Q: What does PBEsol give for MoP₃TaW [P3m1, trigonal]?
A: The basal-plane ρλ is 13.94 10⁻¹⁶ Ω m², the out-of-plane (c-axis) ρλ product is 10.77 10⁻¹⁶ Ω m², the Hill-averaged Poisson ratio is 0.254, the polycrystalline P-wave velocity is 6.333 km/s, the aggregate shear-wave velocity VS is 3.639 km/s and the ΘD (elastic) is 492.4 K.

Q: What does PBEsol give for HfMoN2 [P-6m2] (on the lattice of HfNbN2)?
A: The basal-plane ρλ is 8.781 10⁻¹⁶ Ω m² and the out-of-plane (c-axis) ρλ product is 10.74 10⁻¹⁶ Ω m².

Q: What does r²SCAN give for CMoTi [I4₁md, tetragonal]?
A: The basal-plane ρλ is 13.26 10⁻¹⁶ Ω m², the out-of-plane (c-axis) ρλ product is 17.98 10⁻¹⁶ Ω m², the Hill-averaged Poisson ratio is 0.340, the polycrystalline P-wave velocity is 6.702 km/s, the aggregate shear-wave velocity VS is 3.303 km/s and the ΘD (elastic) is 470.8 K.

Task: estimate the PBEsol result for BMg₂Ni₃ [R3̄m, rhombohedral].
Answer: basal-plane ρλ 20.08 10⁻¹⁶ Ω m², out-of-plane (c-axis) ρλ product 7.413 10⁻¹⁶ Ω m², Hill-averaged Poisson ratio 0.269, polycrystalline P-wave velocity 6.802 km/s, aggregate shear-wave velocity VS 3.824 km/s and ΘD (elastic) 562.4 K

Task: estimate the r²SCAN result for rock salt titanium nitride (uniaxial [001] strain of +3.6%, laterally clamped).
Answer: basal-plane ρλ 6.006 10⁻¹⁶ Ω m², out-of-plane (c-axis) ρλ product 6.281 10⁻¹⁶ Ω m², E_strained − E_unstrained 21.36 meV/atom and longitudinal stress in uniaxial tension (+) or compression (−) 18.10 GPa

Q: What does LDA give for NiAs-type CuSn [P6₃/mmc, hexagonal] (at 6 GPa)?
A: The basal-plane ρλ is 8.342 10⁻¹⁶ Ω m² and the out-of-plane (c-axis) ρλ product is 10.16 10⁻¹⁶ Ω m².

Q: What does PBEsol give for B2 RuSc [Pm3̄m, cubic] (-1% isotropic strain within the (001) plane)?
A: The basal-plane ρλ is 6.176 10⁻¹⁶ Ω m², the out-of-plane (c-axis) ρλ product is 6.314 10⁻¹⁶ Ω m², the E_strained − E_unstrained is 2.643 meV/atom and the average in-plane stress (tensile positive) is -2.801 GPa.

Task: estimate the PBEsol result for white tin (tin).
Answer: basal-plane ρλ 7.687 10⁻¹⁶ Ω m² and out-of-plane (c-axis) ρλ product 9.226 10⁻¹⁶ Ω m²

Task: estimate the LDA result for AlCuPt [P3m1, trigonal].
Answer: basal-plane ρλ 8.281 10⁻¹⁶ Ω m² and out-of-plane (c-axis) ρλ product 7.558 10⁻¹⁶ Ω m²

Q: What does r²SCAN give for AlCu [R3̄m, rhombohedral]?
A: The basal-plane ρλ is 7.075 10⁻¹⁶ Ω m² and the out-of-plane (c-axis) ρλ product is 10.68 10⁻¹⁶ Ω m².

Task: estimate the AM05 result for face-centered cubic aluminum (+0.8% isotropic strain within the (111) plane).
Answer: basal-plane ρλ 4.994 10⁻¹⁶ Ω m², out-of-plane (c-axis) ρλ product 5.053 10⁻¹⁶ Ω m², E_strained − E_unstrained 0.909 meV/atom and average in-plane stress (tensile positive) 1.235 GPa

Q: What does PBEsol give for hexagonal Ag2O [P-3m1] (on the lattice of Ag2F)?
A: The basal-plane ρλ is 11.10 10⁻¹⁶ Ω m² and the out-of-plane (c-axis) ρλ product is 11.80 10⁻¹⁶ Ω m².

Task: estimate the LDA result for Au [Fm-3m] (+2% biaxial strain in the (001) plane, other dimensions held).
Answer: basal-plane ρλ 8.566 10⁻¹⁶ Ω m² and out-of-plane (c-axis) ρλ product 8.649 10⁻¹⁶ Ω m²

Q: What does r²SCAN give for hcp yttrium [P6₃/mmc, hexagonal] (+1.5% biaxial strain in (0001), no Poisson relaxation)?
A: The basal-plane ρλ is 17.36 10⁻¹⁶ Ω m², the out-of-plane (c-axis) ρλ product is 6.514 10⁻¹⁶ Ω m², the E_strained − E_unstrained is 4.692 meV/atom and the average in-plane stress (tensile positive) is 1.504 GPa.

Q: What does r²SCAN give for CuMo [P4/mmm, tetragonal]?
A: The basal-plane ρλ is 4.877 10⁻¹⁶ Ω m² and the out-of-plane (c-axis) ρλ product is 12.04 10⁻¹⁶ Ω m².

Task: estimate the PBE result for L10 PdZn [P4/mmm, tetragonal].
Answer: basal-plane ρλ 15.11 10⁻¹⁶ Ω m² and out-of-plane (c-axis) ρλ product 7.493 10⁻¹⁶ Ω m²

Task: estimate the r²SCAN result for B2 YZn (uniaxial [001] strain of +3%, laterally clamped).
Answer: basal-plane ρλ 12.44 10⁻¹⁶ Ω m², out-of-plane (c-axis) ρλ product 11.52 10⁻¹⁶ Ω m², E_strained − E_unstrained 5.754 meV/atom and longitudinal stress in uniaxial tension (+) or compression (−) 2.704 GPa

Task: estimate the PBEsol result for MoN₂Ti [P6̄m2, hexagonal].
Answer: basal-plane ρλ 19.94 10⁻¹⁶ Ω m², out-of-plane (c-axis) ρλ product 59.23 10⁻¹⁶ Ω m², Hill-averaged Poisson ratio 0.220, polycrystalline P-wave velocity 9.278 km/s, aggregate shear-wave velocity VS 5.559 km/s and ΘD (elastic) 860.3 K

Task: estimate the r²SCAN result for α-molybdenum diboride (at 16 GPa).
Answer: basal-plane ρλ 5.374 10⁻¹⁶ Ω m² and out-of-plane (c-axis) ρλ product 4.389 10⁻¹⁶ Ω m²

Task: estimate the PBEsol result for diyttrium carbide [R3̄m, rhombohedral] (uniaxial [0001] strain of +3%).
Answer: basal-plane ρλ 14.11 10⁻¹⁶ Ω m², out-of-plane (c-axis) ρλ product 38.81 10⁻¹⁶ Ω m², E_strained − E_unstrained 5.582 meV/atom and longitudinal stress in uniaxial tension (+) or compression (−) 2.605 GPa

Q: What does PBE give for face-centered cubic palladium (+0.75% isotropic strain within the (001) plane)?
A: The basal-plane ρλ is 4.063 10⁻¹⁶ Ω m² and the out-of-plane (c-axis) ρλ product is 4.088 10⁻¹⁶ Ω m².

Q: What does PBEsol give for L12 LaPd3 [Pm-3m] (-2.4% biaxial strain in the (001) plane)?
A: The basal-plane ρλ is 18.87 10⁻¹⁶ Ω m², the out-of-plane (c-axis) ρλ product is 17.81 10⁻¹⁶ Ω m², the E_strained − E_unstrained is 11.34 meV/atom and the average in-plane stress (tensile positive) is -4.841 GPa.

Q: What does r²SCAN give for D022 niobium trialuminide [I4/mmm, tetragonal]?
A: The basal-plane ρλ is 84.72 10⁻¹⁶ Ω m², the out-of-plane (c-axis) ρλ product is 70.78 10⁻¹⁶ Ω m², the Hill-averaged Poisson ratio is 0.170, the polycrystalline P-wave velocity is 7.960 km/s, the aggregate shear-wave velocity VS is 5.017 km/s and the ΘD (elastic) is 655.7 K.

Task: estimate the vdW-DF-cx result for B2 AuMg (uniaxial [001] strain of -1.6%).
Answer: basal-plane ρλ 8.738 10⁻¹⁶ Ω m², out-of-plane (c-axis) ρλ product 8.769 10⁻¹⁶ Ω m², E_strained − E_unstrained -0.657 meV/atom and longitudinal stress in uniaxial tension (+) or compression (−) 0.002 GPa